Calculated properties

Crystal, Symmetry, Case, Theory, Remark, Result
CdZnS2, P-4m2, -, GGA-PBE, -, lowest optical phonon at the zone centre (negative if imaginary) 68.17 cm⁻¹
ZrSi2N4, P2_1/m, cell parameters taken from GeSi2N4, GGA-PBEsol, -, hole mass (harmonic mean over directions) 1.555 m_e
SnGeSi14, P-42m, -1.6% biaxial strain in the (001) plane, PET-OMat-S (machine-learned potential), -, volume 21 Å³/atom
Nb4P2O, P-6m2, -, DFT-LDA, doubtful: it includes the strain energy of another functional's geometry, formation energy -1.0 eV/atom
HoIr2Sn2, I4/mmm, -, GGA-PBEsol, -, density of states within about 0.2 eV of the Fermi level 1.436 states/eV per atom; spin polarisation near the Fermi level -75.40 %; largest spin moment on one atom 3.440 μB
WMoGe2Si2, Amm2, +1% biaxial strain in the (001) plane, WC, -, theoretical band gap 0.0 eV
hexagonal La2O3, P-3m1, -, r2SCAN meta-GGA, -, shear modulus (Hill average) 42.68 GPa; Young's modulus (Hill average) 114.7 GPa; elastic constant C11 212.4 GPa; elastic constant C12 127.1 GPa; elastic constant C13 85.18 GPa
ZrPtNiSi2, I-4m2, -, revPBE, -, density of states within about 0.2 eV of the Fermi level 0.683 states/eV per atom